Computed values

Formula; System; Theory; Remark; Result
a-Ga-Zn-O (cation ratio Ga:Zn = 1:5); "O atom (neighbours Zn at 1.91 Å (which has 3 O), Zn at 2.01 Å (4 O), Zn at 2.05 Å (4 O), Zn at 2.08 Å (4 O); 3.82 Å from the defect) at an O vacancy holding one H (charge 0; as H on metal; the missing O was bonded to 5 Zn; nearest metals Zn at 2.0 Å, Zn at 2.2 Å, Zn at 2.2 Å, Zn at 2.4 Å and Zn at 2.4 Å)"; DFT (r2SCAN); "a learned potential made the glass; it may ionize in a larger cell; this form is never the stable one in HSE06"; "s contribution to the local spin moment in the PAW sphere 0.005 electrons; p-orbital spin population in the atom's PAW sphere 0.051 electrons"
a-Ga-Zn-O (cation ratio Ga:Zn = 1:1); "Ga atom (neighbours O at 1.82, 1.84, 1.85 and 1.89 Å; nearest metal Ga at 3.10 Å; 4.08 Å from the defect) at interstitial H (charge 0; as H on metal; nearest metals Zn at 1.7 Å, Zn at 1.9 Å, Ga at 3.1 Å, Zn at 3.4 Å and Ga at 3.6 Å)"; HSE06 on r²SCAN geometries; "a learned potential made the glass; the structure isn't a minimum in HSE06; this form is never the stable one in HSE06"; "s contribution to the local spin moment in the PAW sphere -0.001 electrons; p-orbital spin population in the atom's PAW sphere 0.000 electrons; d-projected spin population within the atomic PAW sphere 0.001 electrons"
amorphous In-Ga-Zn oxide (In:Ga:Zn = 3:1:1); "O atom (neighbours Zn at 1.91 Å (which has 4 O), Zn at 1.99 Å (4 O), Zn at 2.08 Å (4 O), In at 2.27 Å (6 O); 2.49 Å from the defect) at an O vacancy holding two H (charge +1; as two H on metals; the missing O was bonded to 1 In and 3 Zn; nearest metals Zn at 2.0 Å, Zn at 2.1 Å, In at 2.2 Å, Zn at 2.8 Å and Zn at 3.3 Å)"; LAK on r²SCAN geometries; "a learned potential made the glass; the structure isn't a minimum in HSE06; this form is never the stable one in HSE06"; "s contribution to the local spin moment in the PAW sphere 0.003 electrons; p-orbital spin population in the atom's PAW sphere 0.123 electrons"
a-Ga-Zn-O (cation ratio Ga:Zn = 5:1); "O atom (neighbours Ga at 1.81 Å (which has 3 O), Ga at 1.86 Å (4 O), Zn at 2.03 Å (3 O); 2.88 Å from the defect) at an O vacancy (charge +1; the missing O was bonded to 3 Ga; nearest metals Ga at 1.6 Å, Ga at 1.7 Å, Ga at 2.6 Å, Ga at 3.3 Å and Ga at 3.4 Å)"; LAK on r²SCAN geometries; "a learned potential made the glass; the structure isn't a minimum in HSE06; this form is never the stable one in HSE06"; "s contribution to the local spin moment in the PAW sphere 0.005 electrons; p-orbital spin population in the atom's PAW sphere 0.106 electrons"
amorphous oxide with a metal composition of In:Ga:Zn = 1:1:4; "In atom (neighbours O at 2.09, 2.11, 2.11, 2.16 and 2.22 Å; nearest metal Zn at 2.96 Å; 4.81 Å from the defect) at an O vacancy holding one H (charge 0; as H on metal; the missing O was bonded to 1 Ga and 2 Zn; nearest metals Ga at 1.8 Å, Zn at 1.9 Å, Zn at 2.1 Å, Zn at 3.2 Å and Zn at 3.2 Å)"; HSE06 on r²SCAN geometries; "a learned potential made the glass; this form is never the stable one in HSE06"; "s contribution to the local spin moment in the PAW sphere 0.003 electrons; p-orbital spin population in the atom's PAW sphere 0.002 electrons; d-projected spin population within the atomic PAW sphere 0.001 electrons"
amorphous In-Ga-Zn oxide (In:Ga:Zn = 4:2:3); "H atom (neighbours Zn at 1.78 Å (which has 4 O); nearest O at 2.09 and 2.16 Å) with the most spin in its sphere at interstitial H (charge 0; as H on metal; nearest metals Zn at 1.8 Å, Ga at 2.6 Å, Zn at 2.8 Å, In at 2.8 Å and In at 3.1 Å)"; HSE06 on r²SCAN geometries; "a learned potential made the glass; the structure isn't a minimum in HSE06; this form is never the stable one in HSE06"; s contribution to the local spin moment in the PAW sphere 0.273 electrons
low-density non-crystalline InGaZnO4 (mass density 5.53 g/cm³); "O atom (neighbours Zn at 1.93 Å (which has 3 O), Zn at 1.98 Å (4 O), Zn at 2.07 Å (5 O), In at 2.41 Å (6 O); 4.96 Å from the defect) at an O vacancy holding one H (charge 0; as H on metal; the missing O was bonded to 3 In and 1 Ga; nearest metals Ga at 1.9 Å, In at 2.6 Å, In at 2.6 Å, In at 3.2 Å and Ga at 3.2 Å)"; DFT (r2SCAN); "a learned potential made the glass; this form is never the stable one in HSE06"; "s contribution to the local spin moment in the PAW sphere 0.003 electrons; p-orbital spin population in the atom's PAW sphere 0.075 electrons"
a-In-Zn-O (cation ratio In:Zn = 1:1); "In atom (neighbours O at 2.12, 2.12, 2.16, 2.17 and 2.19 Å; nearest metal Zn at 2.99 Å; 4.8 Å from the defect) at an O vacancy (charge +1; the missing O was bonded to 3 In and 1 Zn; nearest metals Zn at 1.8 Å, In at 2.1 Å, In at 2.1 Å, In at 2.9 Å and In at 3.1 Å)"; DFT (r2SCAN); "a learned potential made the glass; it may ionize in a larger cell; this form is never the stable one in HSE06"; "s contribution to the local spin moment in the PAW sphere 0.003 electrons; p-orbital spin population in the atom's PAW sphere 0.001 electrons; d-projected spin population within the atomic PAW sphere 0.000 electrons"